Relaxed structures from a DFT study of interstitial As in Bi3SbTe6 (R-3m)

They can include metastable forms and reference structures, such as a clean host or a free molecule. Learned potentials proposed many of the starting structures, and made any amorphous part.

A periodic cell (AsBi18Sb6Te36, charge +1), relaxed in r2SCAN+rVV10:
61
Lattice="-4.3691 -2.5225 -10.4233 8.7383 5.045 -10.4233 0 -15.1351 0" pbc="T T T"
Sb 4.367 -7.632 -18.804
Bi 4.34 -0.043 -18.755
Te 2.095 -13.909 -17.069
Te 4.366 -10.08 -17.063
Te 2.272 -6.375 -17.109
Te 4.345 -2.555 -16.981
Te 0.24 -5.053 -14.402
Te 4.338 -12.608 -14.256
Te 0.024 -12.624 -14.19
Te 2.22 -8.759 -14.189
Te 6.492 -8.827 -14.17
Te 4.398 -5.1 -14.207
Te 6.597 -1.273 -14.168
Te 2.145 -1.207 -14.184
Bi -2.185 -11.354 -12.485
Bi 2.185 -11.308 -12.491
Sb 4.377 -7.555 -12.451
Bi 6.575 -3.835 -12.481
Bi 2.241 -3.74 -12.458
Bi 4.375 0.016 -12.476
Sb 0.1 -15.069 -12.4
Bi 6.424 -11.367 -12.428
Bi -0.009 -7.565 -12.447
Bi -2.476 -3.999 -12.133
Te 2.195 -13.826 -10.456
Te -0.015 -10.036 -10.45
Te 2.189 -6.265 -10.454
Te -0.05 -2.538 -10.501
Te 4.407 -2.532 -10.452
Te -2.162 -13.893 -10.444
Te -4.344 -10.203 -10.372
Te 8.624 -10.059 -10.369
Te 4.337 -10.008 -10.431
Te 6.589 -6.351 -10.443
Te 6.546 1.25 -10.402
Te -2.222 -6.487 -10.303
Bi 2.156 -1.261 -8.504
Bi -0.031 -12.623 -8.397
Sb 4.378 -12.545 -8.441
Bi 2.144 -8.777 -8.392
Sb -0.034 -5.067 -8.402
Bi 4.35 -5.062 -8.381
Bi -2.205 -1.275 -8.392
Bi 6.601 -1.286 -8.393
Bi -2.22 -8.913 -8.273
Bi 6.456 -8.79 -8.288
Te 4.377 0.103 -6.808
Te 2.233 -11.308 -6.738
Te -2.123 -3.82 -6.67
Te 2.129 -3.787 -6.728
Te 0.017 0.002 -6.679
Te -2.252 -11.48 -6.603
Te -0.017 -7.479 -6.647
Te 4.297 -7.535 -6.552
As 2.448 -0.952 -4.388
Te 2.396 -13.462 -3.95
Te 0.017 -10.104 -3.838
Te 2.094 -6.26 -3.728
Te -0.157 -2.764 -3.589
Bi -0.002 -12.594 -2.059
Sb -0.086 -5.193 -1.929

A periodic cell (AsBi18Sb6Te36, atomic moments summing to 0.6 μB), relaxed in r2SCAN+rVV10 with forces of up to 0.10 eV/Å left:
61
Lattice="-4.3691 -2.5225 -10.4233 8.7383 5.045 -10.4233 0 -15.1351 0" pbc="T T T"
Te 4.353 2.426 -20.821
Sb 4.278 -7.684 -18.824
Bi 4.384 -0.083 -18.816
Te 4.324 -10.115 -17.066
Te 2.231 -6.387 -17.073
Te 2.14 1.148 -17.088
Te 4.413 -2.597 -17.012
Te -0.016 -12.67 -14.265
Te 4.395 2.454 -14.285
Te 6.502 -8.854 -14.202
Te 2.244 -8.826 -14.225
Te 4.361 -5.16 -14.196
Te 0.012 -5.074 -14.25
Te 2.133 -1.245 -14.201
Te 6.521 -1.303 -14.028
Bi 2.22 -11.389 -12.554
Sb -0.004 -15.121 -12.533
Bi -2.171 -11.406 -12.467
Sb 4.385 -7.632 -12.479
Bi -2.169 -3.836 -12.487
Bi 2.178 -3.816 -12.491
Bi 6.556 3.728 -12.505
Bi 0.071 -7.585 -12.439
Bi 6.498 -3.879 -12.365
Bi 4.325 -0.009 -12.416
Te 0.004 -10.151 -10.498
Te 4.417 -10.18 -10.522
Te 0 -2.409 -10.527
Te -2.2 -13.876 -10.439
Te 2.145 -13.831 -10.448
Te -2.123 -6.356 -10.385
Te 6.49 -6.426 -10.417
Te 2.213 -6.322 -10.427
Te 8.702 -2.627 -10.422
Te 4.338 -2.539 -10.382
Te 6.587 1.196 -10.423
Sb 0.061 -4.844 -8.616
Bi 2.187 -8.961 -8.453
Bi -2.234 -16.372 -8.406
Bi -0.028 -12.684 -8.404
Bi -2.241 -8.999 -8.404
Bi 6.49 -8.916 -8.358
Bi 4.352 -5.097 -8.353
Bi 6.575 -1.305 -8.361
Bi 2.181 -1.189 -8.4
Sb 4.404 2.438 -8.428
Te -2.109 -3.756 -6.781
Te -2.362 -11.539 -6.72
Te 2.321 -11.48 -6.737
As 0.024 -8.942 -6.665
Te 2.169 -3.695 -6.739
Te 4.38 0.05 -6.656
Te 4.301 -7.628 -6.605
Te -0.036 -0.023 -6.607
Te -0.052 -6.467 -6.194
Te 0.025 -2.691 -3.761
Te 2.211 1.249 -3.767
Te -0.058 -10.185 -3.699
Te 2.192 -6.292 -3.679
Bi -0.009 -12.676 -1.989
Sb 0.021 -5.093 -1.97

A periodic cell (AsBi18Sb6Te36, atomic moments summing to 0.6 μB), relaxed in r2SCAN+rVV10:
61
Lattice="-4.3691 -2.5225 -10.4233 8.7383 5.045 -10.4233 0 -15.1351 0" pbc="T T T"
Te 4.287 -12.56 -20.739
Sb 4.403 -7.559 -18.885
Bi 4.316 0.019 -18.747
Te 2.336 -6.333 -17.226
Te 2.094 -13.864 -17.061
Te 4.327 -9.977 -17.048
Te 4.344 -2.511 -16.994
Te -0.006 -6.21 -14.863
Te -0.006 -12.681 -14.155
Te 4.392 -12.56 -14.245
Te 6.456 -8.752 -14.169
Te 4.279 -5.078 -14.177
As -0.054 -3.772 -14.222
Te 6.584 -1.217 -14.185
Te 2.21 -8.877 -14.067
Te 2.203 -1.103 -14.143
Bi 6.565 -11.3 -12.472
Bi 6.512 -3.773 -12.473
Bi 4.415 0.078 -12.458
Sb 0.001 -15.083 -12.402
Bi -2.239 -11.438 -12.431
Bi 2.221 -11.397 -12.421
Sb 4.331 -7.528 -12.403
Bi -2.194 -3.695 -12.386
Bi 2.171 -3.653 -12.444
Bi -0.092 -7.766 -12.296
Te -2.147 -13.946 -10.411
Te 4.359 -10.019 -10.431
Te -2.267 -6.314 -10.435
Te 2.106 -6.27 -10.445
Te 6.503 -6.269 -10.415
Te 4.377 -2.458 -10.388
Te 2.173 1.23 -10.38
Te 6.564 1.334 -10.414
Te -0.034 -10.206 -10.339
Te -0.024 -2.492 -10.34
Sb -0.12 -5.041 -8.454
Sb 4.354 -12.575 -8.434
Bi 4.319 -5.053 -8.43
Bi 6.578 -1.21 -8.444
Bi -2.238 -16.392 -8.286
Bi -0.013 -12.674 -8.289
Bi -2.229 -8.821 -8.344
Bi 2.156 -8.807 -8.35
Bi 6.512 -8.796 -8.342
Bi 2.133 -1.249 -8.348
Te -2.27 -11.387 -6.652
Te -0.041 -7.492 -6.666
Te 1.995 -3.873 -6.736
Te 4.399 0.15 -6.733
Te 2.242 -11.363 -6.649
Te 4.306 -7.516 -6.586
Te -2.167 -3.819 -6.621
Te -0.023 -0.029 -6.517
Te -0.041 -10.102 -3.813
Te 2.16 -13.767 -3.687
Te 2.038 -6.417 -3.691
Te 0.025 -2.574 -3.736
Bi -0.057 -12.566 -2.012
Sb -0.017 -5.039 -2.024
Te -0.008 -7.581 -0.022

A periodic cell (AsBi18Sb6Te36, charge -1), relaxed in r2SCAN+rVV10:
61
Lattice="-4.3691 -2.5225 -10.4233 8.7383 5.045 -10.4233 0 -15.1351 0" pbc="T T T"
Sb 4.394 -7.576 -18.805
Bi 4.365 -0.079 -18.81
Te 2.158 -13.887 -17.098
Te 4.257 -10.058 -17.123
Te 2.271 -6.326 -17.061
Te 4.418 -2.582 -17.015
Te 0.013 -4.959 -14.272
Te 4.392 2.537 -14.308
Te 0.035 -12.677 -14.201
Te 2.274 -8.719 -14.204
Te 4.406 -5.091 -14.197
Te 2.143 -1.199 -14.197
Te 6.693 -1.238 -14.2
Te 6.418 -8.728 -14.071
Bi -2.124 -11.34 -12.52
Bi 2.228 -11.298 -12.535
Bi 0.043 -7.519 -12.498
Bi 6.615 -3.771 -12.493
Bi 2.221 -3.738 -12.519
Bi 4.433 0.014 -12.534
Bi 6.527 3.764 -12.452
Sb 0.073 -15.09 -12.355
Sb 4.383 -7.485 -12.371
Bi -2.117 -3.779 -12.389
Te 2.305 -13.799 -10.498
Te 4.34 -10.054 -10.459
Te 0.055 -9.987 -10.536
Te 4.478 -2.523 -10.531
Te 6.566 1.216 -10.456
Te 8.658 4.998 -10.451
Te -2.126 -13.869 -10.388
Te -4.286 -10.193 -10.387
Te -2.162 -6.333 -10.381
Te 6.54 -6.274 -10.382
Te 2.146 -6.188 -10.395
Te 0.038 -2.472 -10.386
Sb 4.445 -12.566 -8.449
Bi 0.158 -12.547 -8.432
Bi 6.484 -8.792 -8.386
Bi 2.211 -8.714 -8.412
Sb 0.011 -5.016 -8.388
Bi -2.317 -1.338 -8.445
Bi 6.665 -1.298 -8.408
Bi 2.319 -1.134 -8.425
Bi -2.14 -8.884 -8.346
Bi 4.34 -4.976 -8.344
As 1.235 -14.404 -6.657
Te -2.146 -11.465 -6.657
Te 2.336 -11.223 -6.738
Te -2.209 -3.897 -6.704
Te 2.104 -3.684 -6.663
Te 4.559 0.076 -6.735
Te 0.027 -7.483 -6.644
Te 4.341 -7.5 -6.595
Te -0.865 -0.54 -6.011
Te 0.08 -10.118 -3.849
Te 2.161 -6.248 -3.774
Te 0.025 -2.711 -3.627
Te 2.304 1.329 -3.596
Bi 0.033 -12.558 -1.975
Sb 0.075 -5.087 -1.932

A periodic cell (AsBi18Sb6Te36, charge -1), relaxed in r2SCAN+rVV10:
61
Lattice="-4.3691 -2.5225 -10.4233 8.7383 5.045 -10.4233 0 -15.1351 0" pbc="T T T"
Te 4.273 -5.047 -20.708
Bi 4.406 -0.107 -18.908
Sb 4.305 -7.573 -18.748
Te 2.224 1.118 -17.282
Te 4.35 -10.047 -17.019
Te 2.161 -6.332 -17.036
Te 4.34 -2.534 -17.002
Te 0.943 -12.277 -14.765
Te -0.003 -5.055 -14.27
Te 6.496 -8.802 -14.17
Te 4.334 -5.041 -14.185
Te 6.589 -1.243 -14.196
Te 1.996 -1.124 -14.168
Te 4.502 2.565 -14.188
As -1.237 -13.374 -14.065
Te 2.341 -8.726 -14.138
Bi 0.016 -7.588 -12.503
Bi 2.129 -3.712 -12.5
Bi 4.33 0.02 -12.482
Sb -0.215 -15.213 -12.37
Bi -2.314 -11.424 -12.379
Bi 2.333 -11.269 -12.402
Sb 4.387 -7.485 -12.439
Bi -2.185 -3.922 -12.424
Bi 6.472 -3.745 -12.421
Bi 6.627 3.764 -12.443
Te 2.115 -13.884 -10.465
Te 2.183 -6.277 -10.478
Te 6.593 1.207 -10.497
Te -0.018 -10.132 -10.447
Te 4.462 -10.033 -10.41
Te -2.119 -6.446 -10.441
Te 6.561 -6.256 -10.379
Te -4.307 -2.549 -10.389
Te 4.294 -2.442 -10.43
Te -2.301 -13.923 -10.292
Te -0.045 -2.649 -10.283
Sb 4.333 2.476 -8.547
Bi -0.073 -12.661 -8.414
Bi 2.155 -8.813 -8.433
Bi 6.572 -8.834 -8.404
Sb -0.019 -5.073 -8.385
Bi 4.301 -5.031 -8.434
Bi -2.217 -8.876 -8.3
Bi -2.205 -1.308 -8.292
Bi 2.127 -1.256 -8.328
Bi 6.515 -1.28 -8.324
Te 2.257 -11.411 -6.846
Te 4.362 -7.495 -6.704
Te 2.109 -3.832 -6.652
Te 4.304 0.128 -6.652
Te -0.026 -15.14 -6.557
Te -2.253 -11.415 -6.611
Te 0.014 -7.598 -6.604
Te -2.14 -3.902 -6.643
Te 2.172 -6.405 -3.776
Te 0.032 -2.667 -3.76
Te -0.155 -10.074 -3.73
Te 2.136 1.114 -3.663
Sb 0.034 -5.119 -2.057
Bi -0.074 -12.628 -1.991

A periodic cell (AsBi18Sb6Te36, charge +2, atomic moments summing to 0.6 μB), relaxed in r2SCAN+rVV10:
61
Lattice="-4.3691 -2.5225 -10.4233 8.7383 5.045 -10.4233 0 -15.1351 0" pbc="T T T"
Sb 4.393 -7.49 -18.816
Bi 4.384 -0.037 -18.799
Te 2.15 -13.83 -17.168
Te 4.341 -10.01 -17.191
Te 2.223 -6.347 -17.085
Te 4.313 -2.509 -16.946
As 2.054 -11.279 -15.59
Te 6.487 -8.806 -14.17
Te 0.005 -5.1 -14.246
Te 4.355 -5.139 -14.175
Te 6.57 -1.194 -14.197
Te 4.255 -12.626 -14.096
Te 2.097 -1.263 -14.127
Te -0.006 -12.729 -14.014
Te 2.161 -8.916 -14.034
Bi -2.156 -3.848 -12.52
Bi 2.168 -3.843 -12.46
Bi 6.557 -3.738 -12.537
Bi -2.289 -11.352 -12.429
Bi 6.57 -11.33 -12.426
Bi -0.091 -7.567 -12.39
Sb 4.471 -7.534 -12.374
Sb -0.048 -0.133 -12.368
Bi 4.336 -0.043 -12.4
Bi 2.113 -11.419 -12.134
Te 6.523 -6.277 -10.51
Te -2.205 -13.894 -10.391
Te 4.35 -10.105 -10.391
Te 2.173 -6.35 -10.391
Te -2.213 -6.328 -10.391
Te -0.007 -2.604 -10.374
Te 4.351 -2.531 -10.398
Te 8.699 -2.492 -10.415
Te 6.515 1.267 -10.395
Te -0.084 -10.099 -10.306
Te 2.164 1.18 -10.296
Bi 6.591 -8.81 -8.63
Sb 4.279 -12.663 -8.392
Bi 2.095 -8.913 -8.376
Sb -0.004 -5.085 -8.361
Bi 4.357 -4.98 -8.433
Bi -2.136 -1.296 -8.362
Bi -0.049 -12.675 -8.292
Bi -2.266 -8.8 -8.262
Bi 2.138 -1.336 -8.259
Bi 6.528 -1.239 -8.322
Te 4.405 -7.559 -6.717
Te -2.143 -3.841 -6.653
Te -2.292 -11.402 -6.615
Te 2.218 -11.415 -6.61
Te -0.017 -7.544 -6.609
Te 2.122 -3.88 -6.605
Te 4.339 0.054 -6.614
Te -0.04 -0.049 -6.528
Te 0.001 -10.086 -3.838
Te -0.032 -2.592 -3.757
Te 2.085 -6.285 -3.713
Te 2.255 1.268 -3.745
Bi 0.026 -12.602 -2.069
Sb -0.046 -5.04 -2.006
Te 0.026 -0.031 -0.041

A periodic cell (AsBi18Sb6Te36, charge +1), relaxed in r2SCAN+rVV10:
61
Lattice="-4.3691 -2.5225 -10.4233 8.7383 5.045 -10.4233 0 -15.1351 0" pbc="T T T"
Te 4.363 -5.046 -20.828
Bi 4.235 -0.049 -18.891
Sb 4.411 -7.557 -18.828
Te 2.059 -13.895 -17.116
Te 4.381 -9.996 -17.104
Te 2.285 -6.351 -17.11
Te 4.336 -2.498 -17.031
Te 5.962 1.47 -16.847
Te 6.595 -8.833 -14.295
Te 0.02 -5.047 -14.258
Te 0.001 -12.646 -14.191
Te 2.217 -8.786 -14.198
Te 4.407 -5.103 -14.238
Te 2.138 -1.21 -14.217
Te 4.258 -12.523 -14.107
Te 6.571 -1.202 -14.069
Sb 4.433 -7.558 -12.552
Sb 0.017 -15.084 -12.505
Bi -2.193 -11.339 -12.47
Bi 6.563 -11.298 -12.472
Bi 0.021 -7.533 -12.478
Bi -2.125 -3.763 -12.47
Bi 2.217 -3.783 -12.518
Bi 6.583 -3.823 -12.476
Bi 2.138 -11.278 -12.401
Bi 4.288 0.039 -12.435
Te 2.388 -6.379 -10.592
Te 6.665 -6.367 -10.504
Te 4.387 -2.519 -10.451
Te -2.166 -13.896 -10.439
Te 2.131 -13.84 -10.414
Te -0.071 -10.052 -10.379
Te 4.361 -10.07 -10.398
Te -2.14 -6.244 -10.365
Te -4.344 -2.522 -10.449
Te 0.028 -2.506 -10.439
Te 6.489 1.274 -10.417
Sb 0.317 -4.976 -8.645
Bi 4.556 -5.087 -8.505
Bi -2.197 -16.352 -8.385
Bi -0.028 -12.614 -8.364
Sb 4.317 -12.604 -8.375
Bi -2.252 -8.801 -8.393
Bi 2.254 -8.848 -8.449
Bi 6.56 -8.824 -8.389
Bi 6.556 -1.255 -8.379
Bi 2.227 -1.195 -8.416
Te 2.406 -3.814 -6.815
Te 2.218 -11.346 -6.655
Te 4.39 -7.554 -6.655
Te -0.003 -7.529 -6.681
Te 4.377 0.083 -6.659
Te -2.247 -11.362 -6.649
Te 0.021 -0.025 -6.615
As -0.501 -4.825 -6.075
Te 0.021 -10.08 -3.846
Te 2.306 1.273 -3.803
Te 2.1 -6.251 -3.714
Te -0.03 -2.598 -3.722
Bi 0.054 -12.617 -2.144
Sb 0.008 -5.028 -1.932

A periodic cell (AsBi18Sb6Te36, charge +1), relaxed in r2SCAN+rVV10:
61
Lattice="-4.3691 -2.5225 -10.4233 8.7383 5.045 -10.4233 0 -15.1351 0" pbc="T T T"
Sb 4.36 -7.584 -18.824
Bi 4.645 0.023 -18.84
Te 4.38 -10.07 -17.114
Te 2.239 -6.345 -17.078
Te 4.434 -2.54 -17.108
Te 1.532 -13.657 -16.966
As 3.71 0.362 -16.178
Te 2.293 -8.845 -14.254
Te 0.054 -5.069 -14.292
Te 4.361 2.465 -14.266
Te 6.562 -8.855 -14.234
Te 4.388 -5.13 -14.222
Te 6.595 -1.225 -14.162
Te -0.098 -12.696 -14.059
Te 2.085 -1.237 -14.062
Bi 2.176 -11.34 -12.478
Bi 0.052 -7.583 -12.543
Sb 4.41 -7.601 -12.522
Bi 2.203 -3.86 -12.472
Bi -2.113 -3.833 -12.505
Bi 6.589 -3.796 -12.521
Bi 6.656 3.791 -12.456
Bi -2.236 -11.353 -12.429
Sb -0.095 -0.054 -12.395
Bi 4.411 -0.003 -12.345
Te 4.399 -10.137 -10.478
Te -2.058 -6.375 -10.503
Te 2.294 -6.408 -10.499
Te 6.581 -6.322 -10.474
Te -2.244 -13.893 -10.399
Te 0.026 -10.129 -10.447
Te 0.023 -2.581 -10.419
Te 4.39 -2.558 -10.419
Te 8.7 -2.528 -10.405
Te 2.139 1.23 -10.413
Te 6.592 1.283 -10.382
Bi 6.563 -8.782 -8.477
Sb 0.171 -5.118 -8.488
Sb 4.233 2.402 -8.546
Bi -0.054 -12.658 -8.361
Bi -2.14 -8.883 -8.436
Bi 2.222 -8.874 -8.399
Bi 4.415 -5.087 -8.389
Bi -2.113 -1.254 -8.374
Bi 2.192 -1.313 -8.386
Bi 6.545 -1.272 -8.405
Te -1.837 -3.873 -6.767
Te -2.256 -11.398 -6.659
Te 2.171 -11.43 -6.709
Te 0.047 -7.546 -6.707
Te 2.194 -3.869 -6.686
Te 4.37 0.062 -6.693
Te 4.399 -7.588 -6.648
Te 0.021 -0.033 -6.599
Te 0.017 -10.087 -3.866
Te 2.121 -6.311 -3.774
Te 0.049 -2.621 -3.777
Te 2.257 1.268 -3.779
Bi 0.006 -12.594 -2.102
Sb 0.044 -5.064 -2.053
Te 0.039 -0.011 -0.07

A periodic cell (AsBi18Sb6Te36, atomic moments summing to 0.6 μB), relaxed in r2SCAN+rVV10:
61
Lattice="-4.3691 -2.5225 -10.4233 8.7383 5.045 -10.4233 0 -15.1351 0" pbc="T T T"
Sb 4.258 -7.475 -18.929
Bi 4.33 0.021 -18.841
As 3.264 -9.29 -17.172
Te 2.19 -6.232 -17.168
Te 2.111 -13.855 -17.109
Te 4.312 -2.494 -17.049
Te 5.247 -10.714 -16.529
Te -0.032 -5.06 -14.284
Te 4.368 -5.149 -14.262
Te -0.026 -12.686 -14.211
Te 2.12 -1.231 -14.21
Te 6.558 -1.185 -14.221
Te 2.175 -8.851 -14.105
Te 6.518 -8.741 -14.126
Te 4.268 2.418 -14.061
Bi 2.2 -3.823 -12.576
Bi 6.557 -3.765 -12.568
Sb -0.021 -15.137 -12.483
Bi -2.227 -11.321 -12.537
Bi 6.538 -11.331 -12.451
Bi -0.047 -7.561 -12.478
Bi -2.2 -3.782 -12.523
Bi 2.1 -11.388 -12.374
Sb 4.355 -7.541 -12.428
Bi 4.325 -0.06 -12.397
Te 2.179 -6.34 -10.463
Te 6.504 -6.288 -10.512
Te 0.093 -2.593 -10.527
Te -2.186 -13.835 -10.45
Te -0.109 -10.091 -10.439
Te 4.296 -10.089 -10.433
Te 8.727 -10.032 -10.419
Te -2.241 -6.289 -10.441
Te 4.384 -2.625 -10.441
Te 2.158 1.226 -10.384
Te 6.527 1.306 -10.444
Bi -1.989 -1.303 -8.594
Bi -0.034 -12.633 -8.38
Sb 4.339 -12.604 -8.394
Bi 2.076 -8.864 -8.397
Bi -2.28 -8.826 -8.389
Bi 6.41 -8.782 -8.419
Sb -0.016 -5.111 -8.446
Bi 4.29 -5.078 -8.41
Bi 2.23 -1.292 -8.411
Bi 6.514 -1.194 -8.438
Te -2.062 -3.825 -6.8
Te -2.315 -11.414 -6.704
Te 2.213 -11.389 -6.665
Te -0.081 -7.515 -6.669
Te 2.098 -3.85 -6.683
Te 0.113 -0.033 -6.681
Te 4.374 0.06 -6.668
Te 4.195 -7.621 -6.644
Te -0.008 -10.08 -3.89
Te 2.227 -13.824 -3.777
Te 2.082 -6.25 -3.814
Te -0.054 -2.517 -3.811
Sb -0.026 -5.029 -2.064
Bi 0.011 -12.535 -2.036
Te -0.038 -7.451 -0.151

A periodic cell (AsBi18Sb6Te36, atomic moments summing to 0.6 μB), relaxed in r2SCAN+rVV10 with forces of up to 0.12 eV/Å left:
61
Lattice="-4.3691 -2.5225 -10.4233 8.7383 5.045 -10.4233 0 -15.1351 0" pbc="T T T"
Sb 4.326 -7.558 -18.958
Bi 4.319 -0.003 -18.77
Te 4.28 -10.032 -17.319
Te 2.127 -13.869 -17.082
Te 2.247 -6.375 -17.114
Te 4.349 -2.521 -17.011
Te 5.677 -9.203 -14.301
Te -0.002 -5.016 -14.278
Te -0.007 -12.664 -14.191
Te 4.357 -5.15 -14.188
Te 2.151 -1.235 -14.209
Te 6.601 -1.208 -14.211
Te 4.329 2.467 -14.2
Te 2.103 -8.768 -14.131
Bi 2.146 -11.358 -12.46
Bi -2.15 -11.269 -12.457
Bi -0.081 -7.505 -12.469
Bi -2.169 -3.776 -12.486
Bi 2.187 -3.784 -12.502
Bi 6.552 -3.772 -12.495
Bi 4.367 -0.023 -12.47
Sb 0.094 0.018 -12.433
Bi 6.497 3.686 -12.376
Sb 4.194 -7.52 -12.331
Te 8.712 -10.08 -10.464
Te 6.507 -6.318 -10.495
Te 0.017 -2.515 -10.46
Te -2.088 -13.806 -10.403
Te 4.279 -10.104 -10.425
Te 0.007 -10.014 -10.406
Te 2.1 -6.263 -10.378
Te -2.23 -6.242 -10.429
Te 4.386 -2.548 -10.44
Te 6.538 1.236 -10.383
Te 2.242 1.28 -10.393
Bi -2.196 -16.394 -8.458
Bi 6.457 -8.86 -8.483
Bi -0.001 -12.601 -8.441
Sb 4.34 -12.621 -8.364
Bi -2.244 -8.781 -8.424
Bi 4.332 -5.076 -8.374
Sb -0.058 -5.022 -8.352
Bi 2.176 -1.288 -8.431
Bi 2.156 -8.811 -8.332
Bi 6.538 -1.284 -8.344
Te -2.273 -11.346 -6.755
Te -0.048 -7.479 -6.651
Te -2.171 -3.761 -6.651
Te 2.113 -3.798 -6.659
Te 0.021 0 -6.67
Te 4.358 0.054 -6.659
Te 2.249 -11.358 -6.646
Te 4.37 -7.562 -6.607
As -0.911 -13.067 -4.546
Te 0.078 -9.989 -3.777
Te 2.1 -6.225 -3.787
Te -0.043 -2.527 -3.771
Te 2.372 1.345 -3.698
Sb -0.012 -4.999 -2.055
Bi 0.142 -12.532 -2.034
Te -0.017 -7.513 -0.051

A periodic cell (AsBi18Sb6Te36, charge -1), relaxed in r2SCAN+rVV10:
61
Lattice="-4.3691 -2.5225 -10.4233 8.7383 5.045 -10.4233 0 -15.1351 0" pbc="T T T"
Sb 4.36 -7.654 -18.838
Bi 4.418 -0.012 -18.802
Te 4.408 -10.095 -17.097
Te 2.252 -6.332 -17.11
Te 4.236 -2.564 -17.107
Te 2.155 1.243 -17.086
Te -0.006 -12.592 -14.25
Te 4.391 -5.09 -14.261
Te 0.031 -5.041 -14.293
Te 4.404 2.532 -14.279
Te 2.26 -8.771 -14.242
Te 6.58 -8.804 -14.247
Te 2.145 -1.146 -14.207
Te 6.517 -1.106 -13.965
Bi 2.222 -11.309 -12.557
Bi 2.208 -3.743 -12.562
Sb 0.022 -15.115 -12.465
Sb 4.439 -7.563 -12.527
Bi -2.122 -3.786 -12.524
Bi 6.536 -3.778 -12.454
Bi 6.596 3.808 -12.531
Bi -2.156 -11.367 -12.435
Bi 0.081 -7.526 -12.442
Bi 4.327 0.111 -12.354
Te 4.464 -10.089 -10.571
Te 2.31 -6.264 -10.557
Te 0.051 -2.402 -10.565
Te 6.552 -6.357 -10.479
Te 8.645 -2.585 -10.454
Te 4.304 -2.503 -10.466
Te -2.18 -13.901 -10.383
Te 2.119 -13.735 -10.403
Te 0.021 -10.053 -10.413
Te -2.1 -6.294 -10.385
Te -4.29 -2.589 -10.437
Te 6.52 1.323 -10.352
Bi -2.334 -8.915 -8.471
Bi 2.309 -8.766 -8.472
Sb 0.238 -4.975 -8.463
Sb 4.34 -12.543 -8.372
Bi 6.636 -8.869 -8.438
Bi 4.453 -5.039 -8.435
Bi -2.122 -1.336 -8.358
Bi 6.48 -1.245 -8.421
Bi 2.187 -1.129 -8.429
Bi -0.015 -12.594 -8.342
As 1.228 -6.833 -6.77
Te 2.25 -3.639 -6.757
Te -2.341 -11.454 -6.717
Te 4.524 -7.589 -6.703
Te -1.988 -3.916 -6.687
Te 4.343 0.142 -6.674
Te 2.199 -11.261 -6.645
Te 0.007 0.006 -6.582
Te -1.002 -7.847 -6.101
Te 2.265 -13.826 -3.779
Te 0.005 -10.142 -3.754
Te 0.071 -2.65 -3.768
Te 2.112 -6.236 -3.585
Bi 0.073 -12.613 -2.012
Sb 0.046 -4.993 -1.864

A periodic cell (AsBi18Sb6Te36, charge +3), relaxed in r2SCAN+rVV10 with forces of up to 0.17 eV/Å left:
61
Lattice="-4.3691 -2.5225 -10.4233 8.7383 5.045 -10.4233 0 -15.1351 0" pbc="T T T"
Sb 4.256 -7.605 -18.912
Bi 4.385 0.086 -18.944
Te 4.445 -2.507 -17.228
Te 4.349 -10.008 -17.1
Te 2.239 -6.338 -17.116
Te 2.158 1.185 -17.093
As 6.296 -4.007 -15.624
Te 4.414 2.489 -14.355
Te -0.03 -12.646 -14.284
Te 0.031 -4.996 -14.325
Te 2.294 -8.805 -14.241
Te 6.518 -8.831 -14.205
Te 2.109 -1.181 -14.224
Te 4.4 -5.104 -14.091
Te 6.558 -1.346 -14.126
Bi 2.236 -11.409 -12.627
Bi 0.047 -7.521 -12.577
Bi -2.176 -3.725 -12.629
Bi 6.589 3.713 -12.558
Sb -0.029 -15.066 -12.539
Bi -2.144 -11.291 -12.5
Bi 2.049 -3.648 -12.458
Bi 4.364 0.022 -12.512
Sb 4.406 -7.8 -12.402
Bi 6.534 -3.791 -12.165
Te 0.057 -10.097 -10.571
Te -2.184 -6.243 -10.584
Te -2.194 -13.842 -10.477
Te 4.392 -10.122 -10.513
Te 2.199 -6.29 -10.492
Te -0.025 -2.469 -10.512
Te 6.568 1.238 -10.472
Te 2.201 1.269 -10.469
Te 6.568 -6.374 -10.366
Te 4.312 -2.485 -10.396
Bi -2.096 -8.755 -8.715
Bi 0.109 -12.65 -8.523
Bi 2.246 -8.82 -8.452
Sb 0.011 -4.982 -8.501
Bi -2.226 -16.332 -8.373
Bi 4.34 -5.062 -8.393
Bi 6.522 -1.309 -8.444
Sb 4.391 2.451 -8.37
Bi 6.517 -8.878 -8.318
Bi 2.118 -1.246 -8.343
Te -2.197 -11.293 -6.865
Te 0.015 -7.476 -6.836
Te 2.253 -11.374 -6.739
Te -2.12 -3.803 -6.748
Te 2.1 -3.822 -6.706
Te 4.378 0.05 -6.675
Te -0.025 -15.091 -6.628
Te 4.347 -7.57 -6.62
Te 2.23 -13.782 -3.864
Te 0.01 -2.619 -3.857
Te 2.137 -6.258 -3.828
Te -0.117 -10.095 -3.742
Bi 0.013 -12.646 -2.052
Sb 0.071 -5.02 -2.061
Te 0.005 -15.129 -0.05
Te 0.012 -7.556 -0.037
